{"compound": "zincite (ZnO)", "system": "(10-10)-oriented surface, 11.4 Å slab", "measured": "bulk ZnO (P63mc): band gap = 3.2 eV (300 K)", "method": "GLLB-SC", "theoretical band-gap energy [eV]": 2.4}
{"compound": "MoWSSe3", "space_group": "Cm", "method": "r2SCAN+D3(BJ)", "directionally averaged hole effective mass (harmonic mean) [mₑ]": 0.875}
{"compound": "Ge2STe", "space_group": "R3m", "system": "(11-20) surface, 10.0 Å film", "method": "LDA", "theoretical band-gap energy [eV]": 0.6}
{"compound": "PdPtGe2(010) surface", "space_group": "Pmn21", "system": "5.8 Å slab", "method": "GGA-PBEsol", "theoretical band-gap energy [eV]": 0.0}
{"compound": "HgCdTe2", "space_group": "R3m", "system": "neutral antisite tellurium on the mercury sublattice, relative to the pure elements, supercell of 28 atoms", "method": "GGA-PBEsol", "remark": "doubtful", "defect formation energy [eV]": 1.6}
{"compound": "In4P3As", "space_group": "P1", "system": "Cd substituting for In (site 1 of 4), 1 in 16", "method": "r2SCAN+rVV10", "remark": "doubtful: it includes the strain energy of another functional's geometry", "ΔE_sub [eV]": 1.1}
{"compound": "6R-CaSi2", "space_group": "R-3m", "system": "neutral Si interstitial, 24-atom cell, Si-rich", "method": "MS2", "remark": "doubtful: it includes the strain energy of another functional's geometry", "defect formation energy [eV]": 2.8}
{"compound": "wurtzite AlN", "space_group": "P63mc", "system": "(10-10) surface, 10.8 Å film", "measured": "AlN (P63mc): ionisation energy = 9.5 eV (air-exposed epitaxial film, unchanged after sputter and anneal, synchrotron ARUPS)", "method": "GGA-PBEsol", "IP [eV]": 5.7}
{"compound": "Sn2Cr", "system": "(0001) film, about 7 Å thick, with tungsten in place of the outermost chromium", "method": "GGA-PBE", "remark": "doubtful", "density of states within about 0.2 eV of the Fermi energy [states/eV per atom]": 0.776}
{"compound": "Al2GaInO6", "space_group": "R3", "system": "neutral antisite indium on the aluminum sublattice (site 1 of 2), 40-atom host supercell", "method": "GGA-PBE", "theoretical maximum gap around the Fermi energy [eV]": 2.853, "theoretical E_LUMO − E_HOMO [eV]": 2.853}
{"compound": "Cr2C(10-10) surface", "space_group": "P-3m1", "system": "12.1 Å slab", "method": "GGA-PBEsol", "remark": "doubtful", "density of states within about 0.2 eV of the Fermi energy [states/eV per atom]": 0.921}
{"compound": "ZnI2", "system": "substitutional sulfur impurity at the iodine site in a sheet, sublattice concentration 1/24", "method": "PET-OMat-S (machine-learned potential)", "ΔE_sub [eV]": 1.3}